DFT results

Task: estimate the r2SCAN result for tetragonal Ba2Pt4As2P [I-4m2].
Answer: shear modulus 32 GPa and Young's modulus 87 GPa

Task: estimate the r2SCAN result for monoclinic Cu2SnSe2S [Cc].
Answer: volume 22.1 Å³ per atom

Task: estimate the r2SCAN result for rhombohedral intermetallic MnPd4Al3 [R-3m].
Answer: net moment 0.56 μB per atom

Task: estimate the r2SCAN result for the (021) facet of monoclinic Zn7BeTe8O32 [C2].
Answer: surface energy 0.83 J/m²

Task: estimate the HSE06 result for sarabauite (CaSb10O10S6).
Answer: calculated least direct gap 2.55 eV, calculated band gap with spin-orbit coupling 2.49 eV, density 4.76 g/cm³ and energy above competing phases 1 meV/atom
In experiments on CaSb10O10S6 (C2/c), the density is 4.8 g/cm³ (sarabauite, directly measured, natural mineral).

Q: What does r2SCAN give for the (221) facet of monoclinic Dy2MoO6 (dysprosium molybdenum oxide) [C2/c]?
A: The surface energy is 0.96 J/m².

Q: What does r2SCAN give for tetragonal MgZnSi2As4 [I-4]?
A: The density is 4.12 g/cm³, the energy above competing phases is 13 meV/atom and the cohesive energy is 3.33 eV/atom.

Q: What does r2SCAN+rVV10 give for cubic In26GaP27 (indium gallium phosphide) [F-43m]?
A: The bulk modulus is 71 GPa.